First-principles data

PET-OMat-S (machine-learned potential) run on MAX-phase V2GeC finished: lowest optical-branch frequency at the BZ center (negative for an imaginary mode) = 113.1 1/cm
GGA-PBEsol run on SrInAlGe2 (P3m1) finished: lowest optical-branch frequency at the BZ center (negative for an imaginary mode) = 61.95 1/cm
optPBE-vdW run on Sb4Se3 (R-3m), -1% uniaxial strain along [1-100] finished: lowest optical-branch frequency at the BZ center (negative for an imaginary mode) = 25.78 1/cm
PET-OMAD-S (machine-learned potential) run on BaGa2S2Se2 (Cccm, no. 66) finished: lowest optical-branch frequency at the BZ center (negative for an imaginary mode) = 36.36 1/cm, direction-averaged lattice contribution to the thermal conductivity at room temperature = 2.230 W/m-K, isotopically pure lattice thermal conductivity κ_pure at room temperature, averaged over x, y and z = 2.265 W/m-K
HSE06 run on zinc-blende SiGe (F-43m), +0.75% uniaxial strain along [110] finished: lowest optical-branch frequency at the BZ center (negative for an imaginary mode) = 419.0 1/cm
HSE06 run on Ga3AlSb3N (Pmm2, no. 25) finished: lowest optical-branch frequency at the BZ center (negative for an imaginary mode) = 50.88 1/cm
PET-OMAD-S (machine-learned potential) run on ordered W0.75Mo0.25Si2 (P4/mmm, no. 123) finished: lowest optical-branch frequency at the BZ center (negative for an imaginary mode) = 84.06 1/cm
r²SCAN run on InAl3P2Sb2 (P-4m2, no. 115), on the lattice of InGa3P2Sb2 finished: lowest optical-branch frequency at the BZ center (negative for an imaginary mode) = 60.96 1/cm
GGA-PBEsol run on MgMoN2 (P63/mmc), +1.6% biaxial strain in the (11-20) plane finished: lowest optical-branch frequency at the BZ center (negative for an imaginary mode) = 112.7 1/cm, direction-averaged lattice contribution to the thermal conductivity at room temperature = 45.44 W/m-K, κ_L perpendicular to c at room temperature = 56.60 W/m-K, c-axis phonon thermal conductivity κ_ph at room temperature = 23.11 W/m-K, isotopically pure lattice thermal conductivity κ_pure at room temperature, averaged over x, y and z = 53.71 W/m-K
SevenNet-0 (machine-learned potential) run on In3GaSbAs3 (Amm2, no. 38), +1.2% biaxial strain in the (100) plane finished: lowest optical-branch frequency at the BZ center (negative for an imaginary mode) = 45.97 1/cm
rVV10 run on SrPb2O2F2 (C2/m) finished: lowest optical-branch frequency at the BZ center (negative for an imaginary mode) = 35.27 1/cm
vdW-DF-cx run on CsBrI2 (R-3m, no. 166) finished: lowest optical-branch frequency at the BZ center (negative for an imaginary mode) = 56.26 1/cm